Calculated properties

Crystal, Symmetry, System, Theory, Result, experiment
BaCaO6SrW, F-43m, on the lattice of BaSrCaSeO6, DD-r2SCANH, calculated minimum vertical band gap 5.291 eV, -
B2BaSe5Sr, P1, on the lattice of BaSrB2S5, r²SCAN, calculated minimum vertical band gap 2.158 eV, -
ClS2ScSr, C2/m, -, DD-r2SCANH, calculated minimum vertical band gap 4.193 eV, -
8H-silicon carbide, -, -, WC, calculated minimum vertical band gap 2.848 eV, "SiC (cubic, F-43m): smallest direct gap 6.0 eV (300 K)"
layered LCO, -, -, HSE, calculated minimum vertical band gap 4.341 eV, -
Al2As2BSb, Imm2, -, r2SCAN-L, calculated minimum vertical band gap 1.682 eV, -
ordered ZnS0.5Te0.5, P3m1, -2.4% biaxial strain in the (11-20) plane, HSE, calculated minimum vertical band gap 1.157 eV; E_strained − E_unstrained 9.494 meV per atom; direction-averaged in-plane stress σip (positive for tension) -2.601 GPa, -
rock-salt SrO, Fm-3m, "+2.25% uniaxial strain along [001], other dimensions held", mBEEF, calculated minimum vertical band gap 4.110 eV, "unstrained SrO (NaCl structure, Fm-3m): smallest direct gap 5.79 eV (2 K, at X)"
InAl3N4, Amm2, +1.5% biaxial strain in the (001) plane, GGA-PBEsol, calculated minimum vertical band gap 1.892 eV, -
zirconium germanate (ZrGeO4), I-4m2, -, r²SCAN, calculated minimum vertical band gap 4.016 eV, -
cesium nitrate (CsNO3), R3m, -, HSE12s, calculated minimum vertical band gap 5.779 eV, -
BeHgMg2Te4, R3m, -, GGA-PBEsol, calculated minimum vertical band gap 0.877 eV, -